Q: What does r2SCAN meta-GGA give for tetragonal Ag3AsS4 (silver thioarsenate) (I-42m)?
A: The barycentre of the filled part of the S 3p band referenced to the valence band edge E_v is -3.17 eV.

Task: estimate the r2SCAN meta-GGA result for CaYCuSeS2 (Cmcm).
Answer: barycentre of the filled part of the S 3p band referenced to the valence band edge E_v -2.96 eV

Q: What does r2SCAN+rVV10 give for monoclinic rubidium indium bromide (Rb2InBr3) (C2/c)?
A: The barycentre of the filled part of the Br 4p band referenced to the valence band edge E_v is -2.11 eV.

Q: What does r2SCAN+U give for RbBaUBr6 (P-31c)?
A: The barycentre of the filled part of the U 5f band referenced to the valence band edge E_v is -0.07 eV, the 4p orbital population per Br atom (occupied states) is 5.6 and the barycentre of the filled part of the Br 4p band referenced to the valence band edge E_v is -3.25 eV.